A neutral Sc-on-Sn antisite in SnSc2Te4 (R-3m) (28-atom cell) was studied in rev-vdW-DF2, where its mean outward shift of the defect site's first shell of neighbours equals -0.135 Å and its largest shift of a host atom equals 0.137 Å.
The neutral zinc vacancy (V_Zn) in trigonal ordered Mg0.5Cd0.25Zn0.25Te (P3m1) (32-atom host supercell) was studied in DFT (PBEsol), where its mean outward shift of the defect site's first shell of neighbours equals -0.096 Å and its largest shift of a host atom equals 0.440 Å.
Within DFT (PBEsol), a neutral Cd vacancy (site 3 of 5) in Cd5HgS6 (Cm) (24-atom cell) is found to have a mean outward shift of the defect site's first shell of neighbours of -0.090 Å and a largest shift of a host atom of 0.133 Å.
The neutral cobalt vacancy (V_Co) in cubic cobalt aluminum oxide (Fd-3m) (56-atom host supercell) was studied in DFT (r2SCAN), where its mean outward shift of the defect site's first shell of neighbours equals 0.077 Å and its largest shift of a host atom equals 0.077 Å.
The neutral tellurium vacancy (V_Te) (next to 3 Nb) in hexagonal WNbTe4 (P-6m2) (24-atom host supercell) was studied in rev-vdW-DF2, where its mean outward shift of the defect site's first shell of neighbours equals 0.256 Å and its largest shift of a host atom equals 0.435 Å.
A neutral nickel-on-molybdenum antisite (Ni_Mo) (next to 8 Al and 2 Cu) in tetragonal Al8NiCuMo2 (P4/mmm) (24-atom host supercell) was studied in DFT (PBEsol), where its mean outward shift of the defect site's first shell of neighbours equals -0.027 Å and its largest shift of a host atom equals 0.062 Å.
Within DFT (PBEsol), a neutral indium-on-scandium antisite (In_Sc) in rhombohedral Ga2InScO6 (R3) (40-atom host supercell) is found to have a mean outward shift of the defect site's first shell of neighbours of 0.043 Å and a largest shift of a host atom of 0.056 Å.
The neutral oxygen vacancy (V_O) (next to 6 Sr) in trigonal CaSr2O3 (P-3m1) (-2.4% equibiaxial strain in (0001) ∥ cubic {111}, supercell size: 24 atoms) was studied in DFT (PBE), where its mean outward shift of the defect site's first shell of neighbours equals 0.040 Å and its largest shift of a host atom equals 0.042 Å.
The neutral lead vacancy (V_Pb) in tetragonal Pb4Ru4O13 (I-4m2) (42-atom host supercell) was studied in DFT (PBEsol), where its mean outward shift of the defect site's first shell of neighbours equals 0.036 Å and its largest shift of a host atom equals 0.206 Å.
Within DFT (PBEsol), a neutral Se vacancy (next to 4 Cd) in MgCd5S3Se3 (Pm) (24-atom cell) is found to have a mean outward shift of the defect site's first shell of neighbours of -0.283 Å and a largest shift of a host atom of 0.708 Å.
Within DFT (PBEsol), a neutral lead-on-germanium antisite (Pb_Ge) (next to 3 Ge and 1 Si) in trigonal PbSiGe2 (P3m1) (36-atom host supercell) is found to have a mean outward shift of the defect site's first shell of neighbours of 0.189 Å and a largest shift of a host atom of 0.213 Å.
The neutral tellurium vacancy (V_Te) (site 4 of 6) in monoclinic BiSb3Te6 (Cm) (30-atom host supercell) was studied in PBE+D3(BJ), where its mean outward shift of the defect site's first shell of neighbours equals -0.207 Å and its largest shift of a host atom equals 0.276 Å.